crystal  space group  method  remark  W₂Mn₄GeSi–W₂Cr₄GeSi mixing energy (P4/mmm endmembers as reference) [meV per atom]
Cr₅Mn₃W₄Ge₂Si₂  Fmm2  HSEsol  doubtful: it includes the strain energy of another functional's geometry  -104.4